Simulation summary

When FrRb4H5 [Immm] is calculated with r²SCAN, the formation energy per atom is -0.24 eV/atom.
We ran GGA-PBEsol on a Cu dopant on an Os site in ThOs₂ [Fd3̄m] (substituted fraction x = 1/16) and found that its electronic DOS in a window of about ±0.4 eV centered on the Fermi energy is 0.967 states/eV per atom.
We ran rVV10 on an I dopant on a Se site in PtSSe [R3̄m] (substituted fraction x = 1/8) and found that its electronic DOS in a window of about ±0.4 eV centered on the Fermi energy is 0.287 states/eV per atom.
When YNiAl5 [P4/mmm] is calculated with r²SCAN+rVV10, the formation energy per atom is -0.48 eV/atom.
When Mg₃HgTe₄ [P4̄3m] is calculated with MS2, the computed band gap E_g is 1.55 eV.
We ran HSE on a neutral Sb vacancy defect (site 1 of 3) in In₄Ga₃Sb₇ [R3] (pure-element reservoirs, 28-atom supercell) (remark: doubtful: it includes the strain energy of another functional's geometry) and found that its formation energy is 3.01 eV.
We ran HISS on a neutral Ta vacancy defect (site 3 of 3) in Ta₇Nb₉ [Pm3̄m] (32-atom supercell) and found that its electronic DOS in a window of about ±0.4 eV centered on the Fermi energy is 0.933 states/eV per atom.
We ran PET-OMat-S+D3(BJ) (machine-learned potential) on a Ca dopant on a Rb site in CsRbOsO₄ [I4̄] (substituted fraction x = 1/4) and found that its substitution energy E_sub is -1.71 eV.
We ran GGA-PBEsol on the ZrPd₄Zn₅ (110) surface [P4/mmm] (slab thickness = 8.7 Å) and found that its computed band gap E_g is 0.00 eV.
We ran HISS on the (11-20) surface of Cd4ZnS5 [R3m] (6.1 Å film) and found that its computed band gap E_g is 3.26 eV.
When the (001) surface of PtPd4Cu4 [I4/mmm] (7.4 Å film) is calculated with r²SCAN+rVV10, the work function Φ is 5.01 eV.
We ran GGA-PBEsol on an As dopant on a Se site in MgAl₂Se₄ [P4̄2m] (substituted fraction x = 1/16) and found that its total spin moment m_s of the cell is 1 Bohr magnetons and its maximum local spin moment is 0.355 Bohr magnetons.
We ran GGA-PBEsol on an O dopant on a C site (site 4 of 6) in Ti₂Ta₂AlC₃ [P3m1] (O doping level: 4.17%) and found that its electronic DOS in a window of about ±0.4 eV centered on the Fermi energy is 0.309 states/eV per atom.
When a W dopant on a Co site in delafossite PdCoO₂ [R3̄m] (W doping level: 25%) is calculated with r²SCAN+rVV10, the electronic DOS in a window of about ±0.4 eV centered on the Fermi energy is 0.533 states/eV per atom.
When a Sc dopant on a Ti site in Ti₃Ni₂Au₃ [P6̄2m] (substituted fraction x = 1/9) is calculated with optB88-vdW (remark: doubtful: it includes the strain energy of another functional's geometry), the substitution energy E_sub is -0.75 eV.
We ran WC on a neutral Ga vacancy (next to 3 N) in Ga3N2As [P63mc] (48-atom cell) (remark: doubtful) and found that its total spin moment m_s of the cell is 0.011 Bohr magnetons and its maximum local spin moment is 0.002 Bohr magnetons.